| formula | symmetry | case | functional | result | measured |
|---|---|---|---|---|---|
| hexagonal ZrV₁₇B₃₆ | P6/mmm | - | DFT-PBEsol | incompressibility 295 GPa | - |
| hexagonal Cs₃Gd₂I₉ | P6₃/mmc | - | r2SCAN+rVV10 | V/N 46.0 Å^3/atom | - |
| hexagonal RhB | - | (10-12) slab | r2SCAN+rVV10 | surface energy σ 2.32 J m⁻² | - |
| tetragonal NbS₂ | I4/mcm | - | DFT-r2SCAN | crystallographic density D_x 3.71 g/cm³; signed distance to the hull of all other phases (positive above) 193 meV per atom; E_coh 5.13 eV/atom | NbS2 (R3m): density 4.54 g/cm³; NbS2 (phase not stated): cohesive energy 5.68 eV per atom |
| hexagonal TmCuO₂ | P6₃/mmc | - | DFT-r2SCAN | incompressibility 139 GPa | - |
| orthorhombic LiRh₄In₅ | Cmmm | - | r2SCAN+rVV10 | V/N 16.4 Å^3/atom | - |
| BeInSiN3 | Cc | - | DFT-r2SCAN | V/N 10.3 Å^3/atom | - |
| orthorhombic Li₃Ti₃Ta₅Co₈Si₈ | Amm2 | - | DFT-r2SCAN | G 121 GPa; Young's modulus (Y) 301 GPa | - |